DFT results

r2SCAN gives rhombohedral BaPdZnAl (R3m) a bare conduction-electron plasma energy Ep of 4.93 eV, a lowest bare plasma energy over all polarisations of 2.12 eV, a position of the lowest plasmon resonance of 2.92 eV, an energy width of the transparent range above the plasmon of 0.00 eV, a localized surface plasmon resonance quality factor −ε1/ε2 at 633 nm of 0.68 and an αs (opaque sample) of 40 %.

r2SCAN+U gives monoclinic Rb2Cu3CrF12 (C2/m) a fully spin-polarised energy range at the top of the valence band of 0.17 eV and an absolute difference between majority- and minority-spin CBM energies of 1.55 eV.

r2SCAN+rVV10 gives monoclinic Na7Al2Sb5 (P21/m) a bulk/shear modulus ratio of 1.67, a compressional wave velocity of 3.82 km/s, a sound velocity vT (shear mode) of 2.20 km/s, a Debye sound velocity vD of 2.45 km/s, a Debye temperature θD of 244 K and a minimum lattice contribution to the thermal conductivity of 0.51 W/m-K.

r2SCAN predicts that orthorhombic RhInGa (Pnma) has a Rh 4d projected DOS at the Fermi level (states/eV per Rh atom) of 0.33, an In 5s projected DOS at the Fermi level (states/eV per In atom) of 0.058, an In 5p projected DOS at the Fermi level (states/eV per In atom) of 0.22, a Ga 4s projected DOS at the Fermi level (states/eV per Ga atom) of 0.033 and a Ga 4p projected DOS at the Fermi level (states/eV per Ga atom) of 0.21.

r2SCAN predicts that orthorhombic SrCuCrSe3 (Cmcm) has a plasma frequency of 0.42 eV, a root-mean-square Fermi velocity of 1.68 ×10⁵ m/s, a product of resistivity and mean free path of 513 ×10⁻¹⁶ Ω m², an ωp,min of 0.19 eV, a maximum plasma frequency of 0.50 eV and a product of resistivity and electron mean free path along the most favourable axis of 354 ×10⁻¹⁶ Ω m².

r2SCAN predicts that RhF3 (C2/c) has an energy offset between the first and second valence bands of 0.08 eV.

r2SCAN predicts that orthorhombic Zr4BS3 (Cmmm) has a plasma frequency of 3.67 eV, a root-mean-square Fermi velocity of 4.85 ×10⁵ m/s, a product of resistivity and mean free path of 19.6 ×10⁻¹⁶ Ω m², an ωp,min of 2.59 eV, a maximum plasma frequency of 5.05 eV and a product of resistivity and electron mean free path along the most favourable axis of 11.8 ×10⁻¹⁶ Ω m².

r2SCAN predicts that HfCu2Zn10 (Fmmm) has an absorption cross section per unit volume of a small sphere in water from 400 to 700 nm of 13 μm²/μm³ and an absorption cross section per unit volume of a small sphere in water from 700 to 1350 nm of 4.3 μm²/μm³.

r2SCAN gives monoclinic NbCoRu (C2/m) a Nb 4d projected DOS at the Fermi level (states/eV per Nb atom) of 0.49, a Co 3d projected DOS at the Fermi level (states/eV per Co atom) of 0.65 and a Ru 4d projected DOS at the Fermi level (states/eV per Ru atom) of 0.63.

r2SCAN predicts that hexagonal Ca2Rh12Ge7 (P-6) has a plasma frequency of 1.98 eV, a root-mean-square Fermi velocity of 2.19 ×10⁵ m/s, a product of resistivity and mean free path of 30.8 ×10⁻¹⁶ Ω m², an ωp,min of 1.82 eV, a maximum plasma frequency of 2.27 eV and a product of resistivity and electron mean free path along the most favourable axis of 21.2 ×10⁻¹⁶ Ω m².

r2SCAN predicts that La3Ag3Al (C2/m) has a per-atom electron population of the occupied La(5d) states of 2.2, an occupied La 5d band center relative to the Fermi level of -1.60 eV, a per-atom electron population of the occupied La(4f) states of 0.1, an occupied La 4f band center relative to the Fermi level of -1.43 eV, a per-atom electron population of the occupied Ag(4d) states of 9.7 and an occupied Ag 4d band center relative to the Fermi level of -5.24 eV.

r2SCAN predicts that tetragonal Mg3Au2Sn (P4/mmm) has an average Bader volume per Mg atom of 6.3 Å3, an average Bader volume per Au atom of 31.1 Å3 and an average Bader volume per Sn atom of 36.2 Å3.

r2SCAN+U gives triclinic BaFeCr2O8 (P-1) a calculated logarithmic volume derivative of the minimum direct bandgap of 0.57 eV, a normalized volume derivative of the magnetic moment, (V/M)(dM/dV) of -0.07 and an inverse volume compressibility of 17.5 GPa.

r2SCAN predicts that orthorhombic LuIrH3 (Cmcm) has a Lu 5d projected DOS at the Fermi level (states/eV per Lu atom) of 0.14, a Lu 4f projected DOS at the Fermi level (states/eV per Lu atom) of 0.001, an Ir 5d projected DOS at the Fermi level (states/eV per Ir atom) of 0.15 and a H 1s projected DOS at the Fermi level (states/eV per H atom) of 0.015.

r2SCAN gives hexagonal SrCuSn (P-6m2) a plasma frequency of 4.59 eV, a root-mean-square Fermi velocity of 7.13 ×10⁵ m/s, a product of resistivity and mean free path of 17.3 ×10⁻¹⁶ Ω m², an ωp,min of 4.17 eV, a maximum plasma frequency of 5.33 eV and a product of resistivity and electron mean free path along the most favourable axis of 12.4 ×10⁻¹⁶ Ω m².

r2SCAN+U predicts that monoclinic NiPu2O8 (C2/m) has a per-atom electron population of the occupied O(2p) states of 4.4 and a mean energy of the filled oxygen 2p states measured from the valence band edge of -2.51 eV.